DFT results

Task: estimate the HSE06 (partly with r2SCAN force constants) + T-matrix and Boltzmann transport result for a substitutional rhodium impurity at the silicon site in 3C-SiC [F-43m] (+1 charge state, excluding phonon scattering by free carriers) (remark: the same calculation in r2SCAN missed its lab check on dopants that give free carriers; the defect's scattering is probably a little low; may not be converged in the phonon mesh; rough, as it's largely extrapolated to long waves; from a small supercell, whose images affect the defect strongly).
Answer: lattice thermal conductivity at room temperature for a defect concentration of 1 × 10²¹ cm⁻³ 77.4 W/m·K

Task: estimate the PBEsol (partly with r2SCAN force constants) + T-matrix and Boltzmann transport result for a substitutional iodine impurity at the arsenic site in zinc-blende GaAs (1×10²⁰ cm⁻³ of defects in the +2 charge state, neglecting phonon-carrier scattering) (remark: the same calculation in r2SCAN missed its lab check on dopants that give free carriers; the defect's scattering is probably a little low).
Answer: LTC at room temperature with the defect modelled solely by changes in interatomic force constants 22.6 W/m·K

Task: estimate the r2SCAN + T-matrix and Boltzmann transport result for V_C in diamond (C) (1×10²⁰ cm⁻³ of defects in the +2 charge state, neglecting phonon-carrier scattering) (remark: this method missed its lab check on dopants that give free carriers; a lower structure may have been missed; this charge state may not be the stable one).
Answer: lattice thermal conductivity (T = 300 K, boundary mean free path Λb = 20 nm) 57.9 W/m·K, lattice thermal conductivity (T = 300 K, boundary mean free path Λb = 100 nm) 143 W/m·K and lattice thermal conductivity (T = 300 K, boundary mean free path Λb = 1000 nm) 294 W/m·K

Task: estimate the PBEsol (partly with r2SCAN force constants) + T-matrix and Boltzmann transport result for a substitutional fluorine impurity at the oxygen site in alpha-Al2O3 (defect charge +1, conc. 1E20 cm-3, w/o free-carrier scattering, directional avg.) (remark: the same calculation in r2SCAN missed its lab check on dopants that give free carriers).
Answer: lattice thermal conductivity at room temperature with defect scattering from the mass difference only 36.4 W/m·K